sapphire (aluminium oxide), N_O–Mg_Al center, charge -1, spin 1/2, about C1 symmetry, nucleus: Al with 1 N at 1.88 Å and 5 O at 1.88 to 1.97 Å, 1.88 Å from the atom with the most spin | r²SCAN on HSE06 geometries (remark: the isotropic part lacks core polarization) | isotropic ²⁷Al HFCC: -28.7 MHz | axial part b of the aluminum-27 hyperfine interaction (A∥ = A_iso + 2b): 1.26 MHz
the aqueous cleavage of the Ge-O bond of Ge(OH)3-OGe(OH)3 (a cluster model of GeO2) by H3PO4, 2 further explicit waters, etchant at 1 mol/L, associative path | PBE0-D3(BJ)/SMD//B3LYP-D4 (remark: this method missed its lab check) | Gibbs free energy change from the separated reactants to the product complex at 25 °C: 1.5 kJ mol⁻¹
SiO₂/Si(001) interface (model 3), Si dangling bond (backed by three Si, a centre of the Pb family) near the interface, 0.9 Å into the Si from interface 1, total charge 0, reaction: Si-F → bare Si + F in a nearby bond | HISS (remark: one path at one site in one model; more than one step, with one saddle converged; a lower spin state wasn't relaxed; not checked against measurements) | E_a (forward): 3.21 eV | backward barrier: 1.35 eV
WSe₂ (monolayer), one impact of a neutral 25 eV Xe atom, 0° incidence (along the surface normal), flight line 0.51 Å from Se at the top and 1.48 Å from W 1.7 Å beneath the top, slab temperature 0 K, depth = distance below the highest host atom, negative if above | r²SCAN molecular dynamics (remark: one trajectory, not a mean) | instantaneous separation r between the projectile and its nearest neighbour at 1.3 fs: 4.25 Å | instantaneous separation r between the projectile and its nearest neighbour at 11.6 fs: 3.64 Å | instantaneous separation r between the projectile and its nearest neighbour at 22.3 fs: 3.00 Å | instantaneous separation r between the projectile and its nearest neighbour at 33.4 fs: 2.40 Å | instantaneous separation r between the projectile and its nearest neighbour at 46.1 fs: 2.00 Å | instantaneous separation r between the projectile and its nearest neighbour at 49.3 fs: 2.00 Å
polar Pca2₁ ZrO₂ containing La on 12.5% of cation sites together with compensating O-site vacancies on 3.12% of O sites, polar-phase (001) in-plane lattice, ε_∥ = +2%, this phase in its lowest-energy epitaxial orientation, single quasirandom Zr₂₈La₄O₆₂ supercell | HSE06 on r²SCAN+rVV10 geometries (remark: not checked against measurements; the polar phase is strongly distorted; the best-oriented polar phase is strongly distorted) | total energy relative to the ferroelectric orthorhombic (Pca2_1) film: -16.7 meV per formula unit
Ta diffusion along the coincidence interface of Mo(001) with TiN(001), commensurate 8:9 interface supercell, rotated 45°, TiN strained -0.7%/-0.7% | DFT-PBEsol (remark: the same calculation in r2SCAN missed its lab check; an idealized interface) | energy barrier for migration along [010] of the pair formed by Ta on a Mo site and a Mo vacancy: 1.95 eV | energy barrier for migration along [1̄00] of the pair formed by Ta on a Mo site and a Mo vacancy: 1.95 eV
reaction NbH3Cp2(g) + 2 SiH3N(CH3)2(g) → NbSi2(s) + 2 CpH(g) + 2 CH3NCH2(g) + 9/2 H2(g) | ωB97M-V with measured sublimation enthalpies and rev-vdW-DF2's formation energy of the solid (remark: this method missed its lab check) | enthalpy of reaction at 298 K: 1.67 eV
La-doped tetragonal (P42/nmc) HfO₂ with La on 6.25% of cation sites and compensating vacancies on 1.56% of O sites, polar-phase (111) in-plane lattice, ε_∥ = -2%, this phase in its lowest-energy epitaxial orientation, single quasirandom Hf₃₀La₂O₆₃ supercell | HSE06 on r²SCAN+rVV10 geometries (remark: not checked against measurements; the tetragonal cell is distorted, and is tetragonal only on average) | shift of the highest occupied level from its position in the polar Pca2_1 film, using anion alignment: 0.01 eV | conduction-band offset relative to the polar Pca21 film (anion-aligned): 0.75 eV
the reaction Al(C2H5)3* → Al(C2H5)2* + C2H5* on Al/Sc-terminated Al3Sc(111) precovered with 2.5 (Cp) per nm², 2.03 nm² cell | r²SCAN+rVV10//rev-vdW-DF2 (remark: the same calculation in rev-vdW-DF2 missed its lab check on clean surfaces' barriers; any barrier to entering the layer is left out) | energy of the activated complex relative to the reactant in the gas phase: -0.80 eV
amorphous gallium zinc oxide with an atomic Ga:Zn ratio of 1:2, Zn atom (bonded to 4 O; 3.44 Å from the defect) at interstitial H (charge +1; as a hydroxyl; nearest metals Ga at 2.4 Å, Zn at 2.5 Å, Zn at 2.6 Å, Zn at 2.8 Å and Ga at 2.9 Å) | DFT (r2SCAN) (remark: not checked against measurements; a learned potential made the glass; includes a lasting rearrangement of the glass; without the cell's charged background, about 0.2 eV higher per unit of positive charge; with the core hole its sign may differ) | Zn 1s binding energy shift without final-state effects, relative to the Zn average in the defect-free film: 0.10 eV | initial-state chemical shift of the Zn 1s XPS binding energy from the same atom's defect-free value: -0.20 eV
InAlP2 (P-4m2) with Cd on 3.12% of the Al sites (3.4×10²⁰ cm⁻³), ordered alloy, periodic array of neutral dopants, at the undoped r2SCAN lattice | DFT (r2SCAN) (remark: not checked against measurements) | direction-averaged linear strain of the lattice at zero stress: 0.115 % | c-axis strain ε_c for an unconstrained cell: 0.126 % | strain normal to the c axis if the cell were allowed to relax: 0.109 % | linear lattice strain per unit dopant concentration: 3.37 Å^3 | theoretical band gap change due to dopant-induced lattice strain alone: 0.005 eV
vapor-phase conversion of WH(O)F₃ and SiH₄ into WH₂(O)F₂ and SiH₃F by exchange of ligands | ωB97M-V//ωB97X-D3(BJ) (remark: not checked against measurements) | enthalpy of reaction at 298 K: -9.7 kJ mol⁻¹ | molar Gibbs energy change on reaction at 100 °C and a pressure of 1 bar: -16.3 kJ mol⁻¹ | molar Gibbs energy change on reaction at 200 °C and a pressure of 1 bar: -18.0 kJ mol⁻¹ | molar Gibbs energy change on reaction at 300 °C and a pressure of 1 bar: -19.5 kJ mol⁻¹ | molar Gibbs energy change on reaction at 400 °C and a pressure of 1 bar: -21.1 kJ mol⁻¹
HfCp2Cl2 adsorbed on bare RuO2(110), not dissociated, surface concentration 0.85E14 cm-2 | r²SCAN+rVV10 (remark: this method missed its lab check; partly dissociated, with a bond stretched by over 18%; the slab's magnetism is unchecked; the slab's magnetism is probably much exaggerated; at best metastable, as a reacted form is lower in r2SCAN+rVV10) | adsorption energy, negative when adsorption is favourable: -2.51 eV
HfZrO₄ (hafnium zirconate) [Pc], Ta_Hf–Si_Hf center, polar orthorhombic phase, Hf and Zr in alternate (001) planes, charge 0, spin 1/2, about C1 symmetry, nucleus: Hf with 7 O at 2.03 to 2.29 Å, 3.74 Å from the atom with the most spin | DD-PBE0 on HSE06 geometries (remark: this charge is never the stable one) | Voronoi atomic spin population ρ: 0.006 electrons
monoclinic HfO2(010) between Pt(111) electrodes, interstitial F (1.9 Å into the monoclinic HfO2(010) from the electrode's outer plane; nearest its centre are F at 0.0 Å, Hf at 2.1 Å and Hf at 2.1 Å) in a stack | PBEsol on r²SCAN geometries (remark: atoms' shifts narrowly missed their lab check; one small model of the interface) | defect-induced Hf 4f XPS binding energy shift in the initial-state approximation for the one atom of the lower-valued of 2 types located 2.1 Å from the center of the defect: -0.08 eV | defect-induced Hf 4f BE shift without final-state effects (one atom 2.1 Å from the defect center, higher signed value of the 2 site types there): 0.03 eV | initial-state Pt 4f XPS shift produced by the defect at a single atomic site 2.2 Å from its center: 0.38 eV | defect-induced O 1s XPS binding energy shift in the initial-state approximation for the one atom of the lower-valued of 2 types located 2.5 Å from the center of the defect: -0.35 eV | defect-induced O 1s BE shift without final-state effects (one atom 2.5 Å from the defect center, higher signed value of the 2 site types there): -0.16 eV | defect-induced O 1s BE shift without final-state effects (mean of 2 atoms 2.7 Å from the defect center): -0.15 eV
reaction Ru(cymene)(chd)* → Ru(cyclo[CH2CHCHCHCHCH])(cymene)* + H* on Ru(0001), chd: 1,3-cyclohexadiene, cymene: p-cymene | harmonic transition-state theory on RPBE//rev-vdW-DF2 (remark: an adsorbate's ring lies on the surface, and has nearly left its metal) | log10 k_b (s⁻¹ per site, unit coverages) at 300 °C: 0.7
gas-phase adduct of RhCl(CO)₂ with PH₃ preceding protonolysis to Rh(PH₂)(CO)₂ and HCl, multiplicity: singlet | PBE0-D3(BJ)//ωB97X-D3(BJ) (remark: not checked against measurements) | H_rel (298 K, separated reactants as zero): -147.1 kJ mol⁻¹
O interstitial defect in amorphous InGaZnO₄, cooling rate = 270 K/ps, where, in charge state 0, a peroxide bond joins an O lying 1.94 and 1.98 Å from two Zn atoms to an O lying 1.93 Å from Zn and 2.15 Å from In | hybrid DFT (HSE06) (remark: a learned potential made the glass; not checked against measurements, and a related check on crystals missed; a single hole may be bound too weakly; one site in one model; includes a lasting rearrangement of the glass) | effective U parameter (correlation energy): -0.39 eV
hydroxyl-terminated monoclinic HfO₂(1̄11) with 2.3 terminal and 2.3 bridged OH per nm², band of the umbrella of CH3 bonded to Al (one mode per cell) at the reacting site after the step O-H* + AlMe3 → O-AlMe2* + CH4, 1.3 nm² supercell | r²SCAN+rVV10 (remark: not checked against measurements; the product may have lower forms) | infrared intensity I_⊥ (per cell, field perpendicular to the surface plane): 17 km/mol
bare β-Mo2N(001), recoil ejection of N from the surface, topmost N, bonded to 5 Mo atoms of the slab, initial velocity along the outward normal, 1.44 nm² supercell, T = 0 K | RPBE on r²SCAN geometries (remark: not checked against measurements) | energy to remove a neutral N atom to infinity without relaxation: 7.96 eV
formation of Ti(SiF₂I)I₃ from TiI₄ and SiF₂ via gas-phase insertion | r²SCAN-D4//ωB97X-D3(BJ) (remark: the same calculation in ωB97M-V missed its lab check on transition metals' reaction enthalpies) | enthalpy of reaction at 298 K: -63.7 kJ mol⁻¹
gaseous SnEt3Cl, name: chlorotriethyltin | binary-encounter-Bethe (BEB) theory on G0W0 levels//ωB97X-D3(BJ) (remark: this method missed its lab check) | maximum total electron-impact ionization cross section: 26.2 Å²
Al₃Cu₂ [P3̄m1], isolated 2.99 nm thick (0001) slab, 30 atomic planes, both surfaces ending in Al 0.95 Å above the adjacent Cu plane as cut | PBEsol on rescaled r²SCAN geometries (remark: this method missed its lab check on elements' work functions; run without spin, though it may be magnetic) | work function: 4.31 eV
gaseous SH(NEt2), name: (diethylamido)hydridosulfur | G0W0@ωB97X-D3(BJ)//ωB97X-D3(BJ) | ionisation energy of occupied level 13, counted from the highest, degenerate levels grouped: 19.3 eV
solid Y(hfac)3(C4H6N2)2 (C4H6N2 has SMILES Cn1ccnc1), disordered molecular solid treated as ordered, C2/c symmetry, primitive cell of 2 formula units, packing assumed from the corresponding dysprosium compound | rev-vdW-DF2 | average length of the Y–O bonds: 2.353 Å | average length of the Y–N bonds: 2.456 Å | shortest non-bonded F...H distance between molecules: 2.34 Å | shortest intermolecular d(C···C): 3.37 Å | shortest non-bonded F...C distance between molecules: 3.12 Å | shortest non-bonded Y...C distance between molecules: 4.37 Å
vapor-phase conversion of Sn(CH₃)Cl and Al(CH₃)₃ into Sn(CH₃)₂ and Al(CH₃)₂Cl by exchange of ligands | collision-limit rate theory on ωB97M-V//ωB97X-D3(BJ) (remark: not checked against measurements; no saddle was found, and the real rate may be far lower) | log10 of an upper limit on the reaction probability per collision at 300 °C in the high-pressure limit: -0.1 | log10 of an upper limit on the reaction probability per collision at 400 °C in the high-pressure limit: -0.1
CoSi (cobalt monosilicide) [P2₁3], randomly distributed O interstitials, 12.0 per 100 host sites, ferromagnetic initial configuration, static lattice, directionally averaged, two-current model | r²SCAN + Kubo-Greenwood on PBEsol geometries (remark: not checked against measurements; spin mixing could raise it; unreliable and perhaps mostly an artifact, as the method gives even the perfect crystal a sizable resistivity; the host has few or slow carriers, so it may be off severalfold; functionals differ widely on it; some moments ended antiparallel, which may not be the lowest order; a cell changed shape, which a film might not allow; not fully relaxed; this functional tends to overestimate metals' moments) | ρ_0: 522 uOhm cm | specific residual resistivity of the defects ρ_0/c: 44 μΩ cm per % of sites
first transition state in the aqueous oxidation of the Si-P bond of SiH2(OH)-PH2 (a cluster model of phosphorus-doped silicon) by ClO⁻, 3 further explicit waters, etchant at 1 mol/L, multistep oxidation; at this point: Si-O forms | ωB97M-V/SMD//B3LYP-D4 | Wiberg bond index of the Si–P bond to the leaving group: 0.94 | charge of the central Si in Knizia's intrinsic atomic orbital scheme: 0.99 e | IAO partial charge of the leaving phosphorus atom: -0.19 e | WBI of the forming Si–O bond: 0.17
α-cristobalite SiO₂(101) surface with 4.9 single silanol groups per nm², band of the Hf-O stretch of OH bonded to Hf (the lower in wavenumber of 2 such; one mode per cell) at the reacting site after the step O-HfCl2(OH)* + H2O → O-HfCl(OH)2* + HCl (earlier: HfCl4 binds at O-H and loses Cl as HCl, then H2O replaces the grafted group's Cl with OH, releasing HCl), 1.6 nm² supercell | DFT-PBEsol (remark: the product may have lower forms) | mean bond distance of the stretching bonds: 2.017 Å
SiBr3CH3 adsorbed on Si-terminated HfSi(210) (axes b < c < a) | detailed balance with unit sticking on rev-vdW-DF2 (remark: this method missed its lab check on binding energies) | log₁₀ of the desorption rate coefficient in s⁻¹ at 200 °C: 8.0 | log₁₀ of the desorption rate coefficient in s⁻¹ at 300 °C: 9.4 | log₁₀ of the desorption rate coefficient in s⁻¹ at 400 °C: 10.4
S substituting for Si at the coincidence interface of tetragonal MoSi2(110) with O-terminated α-quartz SiO2(0001), one solute atom per 1.59 nm², matched at 9:7 surface cells, rotated by 19°, SiO2 strained by 4.4% and 4% | RPBE (remark: not checked against measurements; an idealized interface, with no sites tried inside the SiO2; the partner has distorted) | minimum segregation energy over all sites, relative to a substitutional site in bulk MoSi₂ (negative if bound): -2.35 eV
C dangling bond (backed by three Si) with added H near the interface of nitrided SiO2 on 4H-SiC(11-20), Δz = 0.8 Å into 4H-SiC from interface 1 | DFT (r2SCAN) (remark: one site in one model; a lower structure may be missing; the same calculation in HSE06 missed its lab check) | energy released on binding a free H atom, with the defect in charge state 0 both before and after: 4.45 eV | energy required to remove the bound H as a free atom when the Fermi level lies at the 4H-SiC valence band maximum (VBM): 4.45 eV | energy released on binding a free H atom with the Fermi level in the middle of the 4H-SiC band gap: 4.37 eV | energy released on binding a free H atom with the Fermi level at the bottom of the 4H-SiC conduction band: 3.07 eV